crystal & space group & case & theory & electron affinity (EA) [eV] \\
\hline
SrAg2Te2 & C2/c & (110) surface, 9.7 Å film & r2SCAN+D3(BJ)-ATM & 3.30 \\